DFT results

We ran HSEsol on the (11-20) face of MgHg<sub>3</sub>Te<sub>4</sub> (R3m) (4.6 Å film) and found that its ionisation energy is 5.7 eV.
We ran DFT (LDA) on the (010) face of Al<sub>2</sub>GaPAs<sub>2</sub> (Imm2) (5.9 Å film) and found that its ionisation energy is 5.6 eV.